First-principles data

compound & space group & case & functional & remark & result \\
\hline
Al$_{4}$NiPtRu$_{2}$ & P4mm & In on the Ru site (In$_{\mathrm{Ru}}$) (14-fold site), sublattice concentration 1/8 & r²SCAN & - & DOS within ~0.4 eV of E$_{F}$ 0.302 states/eV per atom \\
Y$_{8}$BTe$_{4}$S$_{3}$ & R-3m & - & HSE12s & - & DOS within ~0.4 eV of E$_{F}$ 0.280 states/eV per atom \\
La4Ga2Al & R-3m & Sn substituting for Ga, 1 in 8 & HSE & - & DOS within ~0.4 eV of E$_{F}$ 0.742 states/eV per atom \\
GaZnMg$_{6}$ & Amm2 & neutral Zn vacancy defect (Vac$_{\mathrm{Zn}}$), 32 atoms/cell & MS0 & - & DOS within ~0.4 eV of E$_{F}$ 0.353 states/eV per atom \\
Al$_{8}$Rh$_{3}$Ir$_{3}$ & Pm & - & BEEF-vdW & - & DOS within ~0.4 eV of E$_{F}$ 0.420 states/eV per atom; E$_{mix}$ (ref. Ir$_{3}$Al$_{4}$ and Rh$_{3}$Al$_{4}$, both R-3m) 13.22 meV/atom \\
NiSi$_{2}$ & Fm-3m & In on the Ni site (In$_{\mathrm{Ni}}$), sublattice concentration 1/16 & BEEF-vdW & doubtful & DOS within ~0.4 eV of E$_{F}$ 0.357 states/eV per atom \\
SnCd$_{4}$Se$_{5}$ & C2/m & Bi on the Cd site (Bi$_{\mathrm{Cd}}$) (site 1 of 2), sublattice concentration 1/12 & DFT-LDA & - & DOS within ~0.4 eV of E$_{F}$ 0.105 states/eV per atom \\
RhNiZn2 & P4/mmm & neutral Ni-on-Zn antisite, 32-atom cell & r2SCAN+rVV10 & - & DOS within ~0.4 eV of E$_{F}$ 0.443 states/eV per atom; spin polarization ratio near the Fermi energy -23.41 %; total magnetic moment per cell 2.238 μB; largest local spin magnetic moment μ$_{spin}$ 0.963 μB \\
HfZr4Ag & P4/mmm & - & HSE & - & DOS within ~0.4 eV of E$_{F}$ 0.870 states/eV per atom \\
MnGe$_{2}$ & Fmmm & - & HSE12s & - & DOS within ~0.4 eV of E$_{F}$ 0.372 states/eV per atom; spin polarization ratio near the Fermi energy -21.45 %; largest local spin magnetic moment μ$_{spin}$ 3.779 μB \\
Mg2ScAs2 & P-3m1 & - & r2SCAN+D3(BJ) & - & DOS within ~0.4 eV of E$_{F}$ 0.442 states/eV per atom \\
GaPt$_{6}$Ti & P4/mmm & - & MS-B86bl & - & DOS within ~0.4 eV of E$_{F}$ 0.468 states/eV per atom \\
Ag$_{3}$Mg$_{4}$Ge & R-3m & - & HSE & - & DOS within ~0.4 eV of E$_{F}$ 0.239 states/eV per atom \\
InAgNi$_{2}$ & P-6m2 & - & GGA-PBEsol & - & DOS within ~0.4 eV of E$_{F}$ 0.964 states/eV per atom \\
Zr$_{2}$MgN$_{3}$ & Pnma & Co on the Mg site (Co$_{\mathrm{Mg}}$), sublattice concentration 1/8 & GGA-PBEsol & - & DOS within ~0.4 eV of E$_{F}$ 0.184 states/eV per atom; spin polarization ratio near the Fermi energy -8.65 %; total magnetic moment per cell 2.408 μB; largest local spin magnetic moment μ$_{spin}$ 2.023 μB \\
Al$_{8}$Ni$_{4}$Ca & C2/m & neutral H in an interstitial position (H$_{\mathrm{i}}$), 26 atoms/cell & r2SCAN+rVV10 & - & DOS within ~0.4 eV of E$_{F}$ 0.295 states/eV per atom \\
VIr3 & Pm-3m & Nb substituting for V, 1 in 8 & r2SCAN+SOC & - & DOS within ~0.4 eV of E$_{F}$ 0.573 states/eV per atom \\
MoTa$_{7}$ & Pmmm & vanadium on the Ta site (site 4 of 5), sublattice concentration 1/28 & r2SCAN+SOC & - & DOS within ~0.4 eV of E$_{F}$ 1.141 states/eV per atom \\
AlV$_{3}$ & Cmmm & neutral Al vacancy defect (Va$_{\mathrm{Al}}$), 36 atoms/cell & r²SCAN & - & DOS within ~0.4 eV of E$_{F}$ 1.143 states/eV per atom \\
FeCo5Ge3 & P63/mcm & neutral Ge-on-Co antisite (14-fold site), 36-atom cell & r²SCAN & - & DOS within ~0.4 eV of E$_{F}$ 0.455 states/eV per atom; spin polarization ratio near the Fermi energy -20.82 %; largest local spin magnetic moment μ$_{spin}$ 2.982 μB \\
YCa$_{2}$SrSe$_{4}$ & P2/m & - & vdW-DF-cx & - & DOS within ~0.4 eV of E$_{F}$ 0.278 states/eV per atom \\
MoReS3Te & Pm & neutral Li interstitial, 24-atom cell & HISS & - & DOS within ~0.4 eV of E$_{F}$ 0.283 states/eV per atom \\
Ni$_{2}$Pd$_{6}$Fe$_{7}$Mn & C2 & - & r²SCAN & - & DOS within ~0.4 eV of E$_{F}$ 0.652 states/eV per atom; spin polarization ratio near the Fermi energy -61.26 %; largest local spin magnetic moment μ$_{spin}$ 3.929 μB \\
PdPtSi & Pnma & Ni on the Pd site (Ni$_{\mathrm{Pd}}$), sublattice concentration 1/8 & r²SCAN & - & DOS within ~0.4 eV of E$_{F}$ 0.189 states/eV per atom \\